orthorhombic Hf₃AlN(001)/hexagonal ScAl₃C₃(0001) junction
functional: r2SCAN+rVV10
remark: this method failed a lab check: work of separation
ideal work of separation: 2.77 J m-2